DFT results

We ran r2SCAN on α-strontium monoaluminate (biaxially strained by -1% in the (100) plane) and found that its average electron effective mass is 0.43 m₀.

When Mg₃Pd₄Al₂ [No. 164] is calculated with HSE12s+SOC, the calculated energy band gap is 0.00 eV.

When cubic rubidium hexaiodotellurate(IV) is calculated with vdW-DF-cx, the average volume per atom is 43.1 Å³/atom.

We ran r2SCAN on PdCu₈ [No. 139] (under uniaxial strain of +2.4% in the [001] direction) and found that its unit-cell parameter a is 7.608 Å, its unit-cell parameter c is 3.720 Å, its ρ is 9.482 g cm⁻³, its mean nearest-neighbour (NN) spacing is 2.499 Å, its shortest bond length from Pd to its first coordination sphere is 2.569 Å and its maximum first-shell bond length around palladium is 2.611 Å.

We ran AM05 on Pt4Cu3Al [I4/mmm] (+1% biaxial strain in the (001) plane) and found that its mean density of states in a window of roughly ±0.2 eV centred on EF is 0.372 states/eV per atom.

When Ir₃RuO₈ [No. 71] is calculated with TM, the mean density of states in a window of roughly ±0.4 eV centred on EF is 0.472 states/eV per atom.

We ran PBEsol+DMFT on RuIrNi₄Al₂C [No. 123] (under uniaxial strain of +1.2% in the [110] direction) and found that its largest local d moment surviving at long times in the paramagnet is 0.151 Bohr magnetons, its maximum short-time (τ = 0) d-shell moment is 1.489 Bohr magnetons and its QP mass enhancement is 1.309.

When Nb₂Ga₃Si [No. 70] is calculated with PBEsol, the calculated energy band gap is 0.00 eV.

When Li₂Se₂AsPS₂ [No. 6] is calculated with MGGAC, the calculated energy band gap is 0.00 eV.

We ran PET-OMAD-S+D3(BJ) (machine-learned potential) on Al4Te2SeS [R3m] and found that its G_Hill is 19.83 GPa, its Young's modulus (Voigt–Reuss–Hill average) is 50.22 GPa, its second-order elastic constant C11 is 83.02 GPa, its second-order elastic constant C12 is 25.96 GPa, its second-order elastic constant C13 is 17.74 GPa and its second-order elastic constant C33 is 47.86 GPa.

When InTlF₆ [No. 148] (keeping the BiTlF₆ lattice) is calculated with HSE06+BSE, the binding energy of the lowest zero-momentum exciton is 1.199 eV, the lowest dipole-allowed exciton energy is 3.282 eV and the refractive index at 589 nm including excitonic effects is 1.682.

When Ga8As3Sb5 [P3m1] is calculated with r2SCAN, the enthalpy of formation is -0.27 eV per atom.

We ran SevenNet-l3i5+D3(BJ) (machine-learned potential) on SiCl₂F₃I [No. 64] (remark: doubtful: it relaxed to a cell whose proportions differ from the given one's by over 8%) and found that its enthalpy of formation is -1.84 eV per atom.

When ZrTi₃O₈ [No. 8] is calculated with PBEsol+DMFT, the calculated energy band gap is 4.33 eV.

We ran PBEsol on SnGe4S5 [C2/m] and found that its ρ is 4.748 g cm⁻³, its mean nearest-neighbour (NN) spacing is 2.628 Å, its unit-cell parameter a is 12.72 Å, its b is 3.826 Å, its unit-cell parameter c is 9.412 Å and its angle β between the conventional lattice vectors a and c is 119.6 °.

When Hg₂Cd₃S₃Se₂ [No. 160] is calculated with PET-OMat-S (machine-learned potential), the average volume per atom is 28.0 Å³/atom.